Crystal, Space group, lab value, Method, Calculated band gap [eV]
NaScPuBr6, P-31c, -, r²SCAN+rVV10, 0.2
Ag3PuBr2F6, C2/m, -, r2SCAN, 0.0
RuAsP, Pmn21, "RuAsP (phase not stated): optical gap = 0.8 eV (298 K, approximate, sintered powder, diffuse reflectance)", HSE06, 1.0
ZnInF3, Cmcm, -, HSE06, 0.6
ScPSe, P4/nmm, -, HSE06, 0.0
Al₂Au₁₂Ag₅, Immm, -, r2SCAN, 0.0
PtCaSr₂O₆, P2₁/c, -, HSE06, 0.3
C₂₆H₁₆F₈P₂, P1̄, -, HSE06, 4.0
U₃InCs₃S₈, R3̄m, -, HSE06, 0.0
molybdenum dioxide, Fm3̄m, -, GW (G0W0 from r²SCAN), 2.0
Ba2Zn3Al4Si, P-4m2, -, r2SCAN, 0.0
NiY₂Ca, P4/mmm, -, r2SCAN, 0.0
Gd7YO12, I212121, -, HSE06, 5.2
In₄Cu₂Ca, Pnma, -, r2SCAN, 0.0
Zr₂FeAgF₁₁, C2/m, -, HSE06, 3.9
As₂Te₂S, P1̄, -, HSE06, 0.8
cubic rubidium manganese trichloride, -, -, HSE06, 5.4
BeRb₂GeBr₆, R3, -, HSE06, 3.7
ordered LaIn₀.₅Al₀.₅O₃, P2₁/c, -, r2SCAN, 4.8
Ir₆MnV₃, P2₁/m, -, r2SCAN, 0.0
Sn₂Al₂Se₅, C2/m, -, HSE06, 0.9
Fe₄VTa, F4̄3m, -, r2SCAN, 0.0
AlCsSiO₄, Pna2₁, -, HSE06, 6.4
Zn₂SrAsN, Cmcm, -, HSE06, 0.7